Formula	Space group	Functional	Result
monoclinic Ga2Si2O7	P21/c	DFT-r2SCAN	cell volume per atom 11.0 Å³ per atom
cubic ordered W0.25Mo0.75(110) surface	Fm-3m	DFT-r2SCAN	work function φ 4.63 eV
tetragonal Fe-Ni-Pt compound FeNiPt2	P4/mmm	PBEsol+DMFT at 600 K with a fixed double counting	share of the density of states projected onto magnetic ions at the poorer gap edge in dynamical mean-field theory (0 if there is no gap or a wide band sets it) 0.00 %
MgZr(PO4)2·4H2O	P-1	r2SCAN+rVV10	formation energy per atom -2.05 eV per atom
tetragonal magnesium niobium hydride MgNbH4	P4/mmm	DFT-r2SCAN	largest local moment 0.25 μB; μ_0M 0.00 T; spin polarization ratio at the Fermi energy (absolute value) 0.00 %; energy by which FM order is favored over the best competing order -29 meV per magnetic atom
hexagonal nickel phosphide Ni5P4	P63mc	DFT-r2SCAN	magnetic moment per atom 0.00 μ_B/atom
rhombohedral bismuth magnesium titanium oxide Bi2MgTiO6	R3	r2SCAN+rVV10	theoretical electronic band gap 3.06 eV
tetragonal Ti-Tc-Al compound Ti3Tc2Al	P4/mmm	DFT-r2SCAN	density 6.64 g/cm3; E_compound − E_competing phases -8 meV atom⁻¹; cohesive energy of the solid 5.61 eV per atom; density of states at the Fermi level 0.61 per eV per atom